Computed values

At the PBEsol level, the (100) Zn<sub>2</sub>Sn<sub>2</sub>GeO<sub>8</sub> surface (space group C2/m, No. 12) (film thickness 15.6 Å) shows a specific surface energy of 0.28 J/m². At the HSE06 level, the (11-20) In<sub>4</sub>P<sub>2</sub>AsSb surface (space group P3m1, No. 156) (film thickness 6.4 Å) (remark: doubtful: it includes the strain energy of another functional's geometry) shows a specific surface energy of 0.48 J/m². According to r2SCAN+rVV10, the (0001) Co<sub>2</sub>GaGe<sub>2</sub> surface (space group P-3m1, No. 164) (film thickness 14.1 Å) (remark: doubtful: it includes the strain energy of another functional's geometry) has a specific surface energy of 1.42 J/m². According to HSE12s, the (101) surface of Ag2HgI4 (space group I-42m) (17.0 Å film) (remark: doubtful: it includes the strain energy of another functional's geometry) has a specific surface energy of 0.07 J/m². At the optPBE-vdW level, the (11-20) Sc<sub>2</sub>NS surface (space group P6<sub>3</sub>/mmc, No. 194) (film thickness 6.6 Å) (remark: doubtful: it includes the strain energy of another functional's geometry) shows a specific surface energy of 1.73 J/m². At the HSE06 level, the (101) surface of Co8Sn (space group I4/mmm) (9.7 Å film) (remark: doubtful: it includes the strain energy of another functional's geometry) shows a specific surface energy of 1.50 J/m². According to PBEsol+SOC, the (0001) surface of Fe3Ni (space group R-3m) (5.7 Å film) (remark: doubtful: it includes the strain energy of another functional's geometry) has a specific surface energy of 2.80 J/m². At the PBEsol level, the (101) LaRhAsF surface (space group P4/nmm, No. 129) (film thickness 10.9 Å) shows a specific surface energy of 1.22 J/m². According to r2SCAN, the (101) Cs<sub>2</sub>TeI<sub>4</sub> surface (space group I4/mmm, No. 139) (film thickness 19.3 Å) has a specific surface energy of 0.07 J/m². According to PBEsol, the (001) VNbO<sub>4</sub> surface (space group C2/m, No. 12) (film thickness 18.7 Å) has a specific surface energy of 0.78 J/m². At the PET-OMat-S (machine-learned potential) level, the (001) Hf<sub>2</sub>BN surface (space group Cmcm, No. 63) (film thickness 9.5 Å) shows a specific surface energy of 2.37 J/m². According to HSE06, the (110) surface of Ga2SiSe (space group I-42d) (8.0 Å film) has a specific surface energy of 0.67 J/m². According to PET-OMat-S (machine-learned potential), the (100) surface of MgPb2Sn2Se5 (space group Imm2) (8.3 Å film) has a specific surface energy of 0.26 J/m². At the r2SCAN+SOC level, the (010) Hf<sub>3</sub>Mo<sub>2</sub>Pd surface (space group Cmmm, No. 65) (film thickness 6.9 Å) (remark: doubtful: it includes the strain energy of another functional's geometry) shows a specific surface energy of 2.67 J/m². At the r2SCAN+rVV10 level, the (001) Cr<sub>2</sub>Rh<sub>5</sub> surface (space group C2/c, No. 15) (film thickness 16.9 Å) (remark: doubtful: it includes the strain energy of another functional's geometry) shows a specific surface energy of 2.18 J/m². According to TM, the (100) surface of RuAl3 (space group P42/mnm) (9.7 Å film) has a specific surface energy of 2.40 J/m².